Calculated properties

a-InGaZnO (In:Ga:Zn = 1:2:1), O atom (bonded to 1 In, 1 Ga and 2 Zn; 3.71 Å from the defect) at an O vacancy (charge 0; the missing O was bonded to 1 In and 2 Ga; nearest metals Ga at 1.4 Å, In at 1.7 Å, Ga at 2.9 Å, Zn at 3.3 Å and Ga at 3.4 Å) by HSE06 on r2SCAN geometries (remark: such values missed their lab check; a learned potential made the glass) -> C_Q (e²qQ/h) of ¹⁷O -3.30 MHz
amorphous InGaZnO4 with a low mass density of 5.24 g cm⁻³, Ga atom (with a share of the trapped electrons; neighbours O at 1.84, 1.91 and 1.91 Å; nearest metal In at 2.67 Å; 1.42 Å from the defect) at an O vacancy (charge 0; the missing O was bonded to 1 In, 1 Ga and 1 Zn; nearest metals In at 1.4 Å, Ga at 1.4 Å, Zn at 2.6 Å, Zn at 3.4 Å and Zn at 3.5 Å) by LAK ΔSCF on r2SCAN geometries (remark: not checked against measurements; a learned potential made the glass) -> core-electron binding energy shift ΔCEBE of Ga 2p from the Ga mean in the defect-free film 0.02 eV
(0001) face of alpha-quartz SiO2 bearing 9.7 fluorine atoms per square nanometer, etch step (*O)SiF3 + COF2(g) → *OCOF + SiF4(g) (COF2 breaking the last Si-O back bond; once the site has reacted with 1 HF), cell area 1.44 nm² by transition-state theory on rev-vdW-DF2//r2SCAN+rVV10 (remark: r2SCAN+rVV10 missed its lab check on barriers) -> log base 10 of the number of barrier crossings per second per open site from the gas at 25 °C and 1 Torr -42.1, log base 10 of the number of barrier crossings per second per open site from the gas at 250 °C and 1 Torr -24.4, log base 10 of the number of barrier crossings per second per open site from the gas at 600 °C and 1 Torr -14.9, log10(k/s⁻¹) for barrier crossing from the adsorbed state at 25 °C -34.2, log10(k/s⁻¹) for barrier crossing from the adsorbed state at 250 °C -15.5
amorphous Si3N4 with surface densities of 4.3 NH2 and 4.3 NH per nm², reaction Mo(CO)6 → MoC6O6(NH2)* (in which the surface's Si-N bond parts, with what it took from the surface in brackets) at a full inhibitor layer of butanoic acid (bound by nPrCOOH + NH2* → C4H7O2* + NH3; 4.3 per nm²), less one molecule per cell,, surface cell area 1.16 nm² by rev-vdW-DF2//r2SCAN+rVV10 (remark: not checked against measurements; its edge-sharing tetrahedra may be unusually reactive; one patch of a glass that a learned potential made; the slab has a lower form) -> transition-state energy relative to the separated reactants 1.31 eV, barrier height measured from the adsorbed state 1.85 eV, TS energy on the inhibited surface relative to that on the uninhibited surface, each at its best site 0.28 eV, ΔE_r for forming the adsorbed products from the non-interacting reactants -0.13 eV
Ta guest atoms at the symmetric (10-13)[1-210] tilt boundary of hcp Ru, substituted for Ru, areal solute concentration 2.25 atoms/nm² by PBEsol + Landauer transport (remark: the same calculation in r2SCAN missed its lab check on pure metals' clean boundaries; may not be converged) -> additional specific resistance due to the solute 0.102 fΩ m², resistance–area product (RA) 0.422 fΩ m², mean electron reflectance 42.4 %, Landauer conductance per unit area 1.006 ×10¹⁵ S/m²
zinc-blende SiGe, complex of a phosphorus atom occupying a germanium lattice site and the oxygen interstitial, chemically ordered alloy, most stable configuration at every charge state by HSE06 (remark: not checked against measurements) -> V_rel (q = +1, E_F = VBM) 7.0 Å³, relaxation volume ΔV_rel of the +1 charge state, Fermi energy at the conduction band edge 4.3 Å³, lowest (most negative or least positive) strain derivative of the formation energy among defect orientations, (001) biaxial tension, charge state +1, Fermi level at the valence band maximum -56 meV/%, (dE_f/dε_∥)_max over orientations, (001) biaxial strain, tension positive, q = +1, E_F = E_VBM -45 meV/%, lowest slope of formation energy vs. tensile strain among defect orientations, uniaxial stress along [110], charge +1, Fermi level at the valence band maximum -74 meV/%, max. dE_f/dε over orientations (uniaxial stress ∥ [110], tensile ε > 0, q = +1, E_F = E_VBM) 22 meV/%
gaseous SnClBr3, name: tribromochlorotin by ωB97M-V//ωB97X-D3(BJ) -> change in cation energy upon geometry optimization from the neutral structure -0.80 eV, change in anion energy upon geometry optimization from the neutral structure -1.03 eV
a-InGaZnO (In:Ga:Zn = 1:4:1), H atom (neighbours Ga at 1.59 Å (which has 3 O), Ga at 1.92 Å (5 O); nearest O at 2.46 and 2.57 Å) at an O vacancy holding one H (charge 0; as H on metal; the missing O was bonded to 1 In and 3 Ga; nearest metals Ga at 1.8 Å, Ga at 2.0 Å, Ga at 2.4 Å, In at 2.5 Å and Ga at 3.3 Å) by LAK on r2SCAN geometries (remark: not checked against measurements; a learned potential made the glass; this form is never the stable one in HSE06) -> A_iso(¹H) 0.5 MHz, smallest-magnitude principal value of the ¹H hyperfine tensor -0.1 MHz, intermediate-magnitude principal value of the ¹H hyperfine tensor -0.4 MHz, A_max(¹H) (hyperfine principal value of largest magnitude) 2.1 MHz
GaN(10-10) with coadsorbed OH (one on each surface Ga) and H (one on each surface N), etch step *Ga + *OH + HI(g) → *Ga-I + H2O(g) (HI turning OH into H2O), cell area 0.99 nm² by r2SCAN+rVV10 -> ZPE correction to the reaction energy (separated reactants → separated products) 0.07 eV
bare W(110) surface, reaction Mo(MeCp)(CO)2(NO) → O* + C8H7MoNO2* (Mo(MeCp)(CO)2(NO) = dicarbonyl(methylcyclopentadienyl)(nitrosyl)molybdenum) at a full inhibitor layer of bis(dimethylamino)dimethylsilane (bound by SiMe2(NMe2)2 → SiC4H12N* + C2H6N*; 1.3 per nm²), surface cell area 1.48 nm² by rev-vdW-DF2//r2SCAN+rVV10 (remark: not checked against measurements; a spectator ligand has slipped on or left its metal; the inhibitors move aside, over an unknown barrier) -> ΔE_r for forming the adsorbed products from the non-interacting reactants -3.21 eV
amorphous In-Ga-Zn oxide (In:Ga:Zn = 10:1:1), O atom (bonded to 4 In; 2.79 Å from the defect) at interstitial H (charge -1; as a hydroxyl; nearest metals In at 2.6 Å, In at 2.7 Å, In at 2.7 Å, In at 2.8 Å and In at 2.9 Å) by LAK on r2SCAN geometries (remark: such values missed their lab check; a learned potential made the glass; it may ionize in a larger cell; metals trap two of the electrons, and in HSE06 such forms are almost never as stable as charge +1) -> C_Q (e²qQ/h) of ¹⁷O 2.06 MHz
amorphous In-Ga-Zn oxide (In:Ga:Zn = 1:1:2), mean spectrum of 8 random O atoms, defect-free, quenched sample 3, 1 eV broadening, energy scale calibrated to ZnO's measured peak by LAK with a full core hole on r2SCAN geometries (remark: such values missed their lab check; a learned potential made the glass) -> leading-edge position of the O K-edge XAS at σ_abs = 0.25 Mb 532.03 eV, center of gravity of the O K-edge absorption from 528 to 548 eV 538.44 eV, O K-edge NEXAFS peak energy (sole peak) 535.9 eV
bare (100) face of TiN, surface Ti atom (bonded to 5 N, and to Si of the adsorbate; 0.1 Å below the adsorbate-free surface's top heavy atom) beside intact adsorbed Si2Cl6, at a coverage of 0.86/nm² by RPBE ΔSCF on r2SCAN+rVV10 geometries (remark: its lab check passed, but had no case like this; partly dissociated, with a bond stretched by over 18%; its calibration, in a metal, may not carry over) -> Ti 2p3/2 core-level binding energy relative to E_F (calibrated against one experimental peak) 454.64 eV
tetragonal Hf0.5Zr0.5O2 (P42/nmc), epitaxially strained to the (011) plane of the polar phase at -2% biaxial strain, in its own lowest-energy orientation, single Hf16Zr16O64 SQS by LDA (remark: the same calculation in r2SCAN+rVV10 missed its lab check; functionals disagree widely) -> mean static dielectric constant at fixed strain 54.2, ε_⊥ at constant strain (4-fold axis in-plane) 105.9, lowest principal static κ at fixed strain 19.4, intermediate principal static dielectric constant at constant strain 37.4, highest principal static relative permittivity at constant strain 105.9
the gas-phase dissociative ionization e⁻ + RuO → Ru⁺ + O + 2 e⁻ by CCSD(T)//ωB97X-D3(BJ) (remark: not checked against measurements; a large triples correction; includes a large, rough spin-orbit shift; an atom's spin-orbit lowering may be too small) -> thermochemical threshold at 0 K 12.05 eV
the gas-phase dissociative ionization e⁻ + IrF(CO) → IrF + CO⁺ + 2 e⁻ by B2GP-PLYP-D3(BJ)//ωB97X-D3(BJ) (remark: not checked against measurements; includes a large, rough spin-orbit shift) -> thermochemical threshold at 0 K 16.98 eV